Calculated properties

1. Ti2ZrN3 (space group I4/mmm), lattice parameters set to Hf2ZrN3 values: GGA-PBEsol density of states within about 0.2 eV of the Fermi energy 0.425 states/eV per atom
2. TaNb2CN2 (space group Imm2): r²SCAN density of states within about 0.2 eV of the Fermi energy 0.264 states/eV per atom
3. ZrTiBr3Cl3 (space group P31m), under biaxial strain of +1% in the (0001) plane, other dimensions fixed: PBE+D3(BJ) density of states within about 0.2 eV of the Fermi energy 0.540 states/eV per atom, electron spin polarization in an energy window around EF 80.47 %, largest local magnetic moment (spin contribution) 0.323 μ_B, energy relative to the unstrained structure 0.199 meV per atom, average in-plane stress (tensile positive) 0.252 GPa
4. sulfur (space group Pm-3m): GGA-PBEsol density of states within about 0.2 eV of the Fermi energy 0.445 states/eV per atom, Hill shear modulus 18.99 GPa, E_VRH 53.53 GPa, second-order elastic constant C11 150.5 GPa, second-order elastic constant C12 72.87 GPa, second-order elastic constant C44 11.25 GPa [experiment: S (Fddd): Young's modulus = 19.5 GPa; S (orthorhombic, Fddd): shear modulus = 5.3 GPa (single crystal, 298 K, isotropic average)]